Calculated properties

At the PBEsol level, Si3CGe2 [I-4m2] shows a N(E) within ~0.4 eV of E_F of 0.142 states/eV per atom.

According to r2SCAN, a substitutional tin impurity at the germanium site in SiGe [Iba2] (1 in 16) has a N(E) within ~0.4 eV of E_F of 0.114 states/eV per atom.

According to PW91, NiTi2 [Fm-3m] has a N(E) within ~0.4 eV of E_F of 1.646 states/eV per atom.

At the GFN1-xTB (tight binding) level, a neutral silicon monovacancy (site 1 of 4) in GeSi2C3 [Cm] (36-atom cell) shows a N(E) within ~0.4 eV of E_F of 0.306 states/eV per atom.

According to optB86b-vdW, LaPd2Sb2 [P4/nmm] has a N(E) within ~0.4 eV of E_F of 0.408 states/eV per atom.

At the PBE level, a neutral O interstitial in Sn [Fm-3m] (27-atom cell) (remark: doubtful) shows a N(E) within ~0.4 eV of E_F of 0.585 states/eV per atom.

At the PBE level, Bi substituting for Nb in a sheet of NbSe2 (8.33% Bi) shows a N(E) within ~0.4 eV of E_F of 0.586 states/eV per atom.

According to WC, MnPdGe [P-62m] has a N(E) within ~0.4 eV of E_F of 0.420 states/eV per atom, a spin polarization P close to the Fermi level of -41.24 % and a maximum local spin moment of 3.319 μB.

At the WC level, a neutral titanium monovacancy (next to 4 C and 2 N) in Ti2CN [P4/mmm] (32-atom cell) shows a N(E) within ~0.4 eV of E_F of 0.282 states/eV per atom.

According to PBEsol, Ge7C [P-43m] has a N(E) within ~0.4 eV of E_F of 0.126 states/eV per atom.

According to PBEsol, TiNb2C3 [Immm] has a N(E) within ~0.4 eV of E_F of 0.324 states/eV per atom, a directionally averaged bare plasma frequency of 6.133 eV, a ⟨ρλ⟩ (orientational average) of 9.132 10⁻¹⁶ Ω m² and an energy of mixing ΔE_mix (reference states: TiC and NbC, both in space group Fm-3m) of -30.53 meV per atom.

At the PW91 level, ScAl [R-3m] shows a N(E) within ~0.4 eV of E_F of 0.489 states/eV per atom.

According to WC, IrCuAl4 [I422] has a N(E) within ~0.4 eV of E_F of 0.390 states/eV per atom.

At the PBEsol level, Ta3Hf3Ti2Si8 [Pmm2] shows a N(E) within ~0.4 eV of E_F of 0.522 states/eV per atom.

At the PBEsol level, a neutral carbon monovacancy in rocksalt tantalum carbide (32-atom cell) shows a N(E) within ~0.4 eV of E_F of 0.325 states/eV per atom.

At the PBEsol level, a substitutional selenium impurity at the sulfur site (next to 3 Co and 1 S) in FeCo3S8 [R-3] (1 in 16) shows a N(E) within ~0.4 eV of E_F of 0.425 states/eV per atom, a spin polarization P close to the Fermi level of 61.11 %, a total magnetization of the cell of 5.906 μB and a maximum local spin moment of 0.901 μB.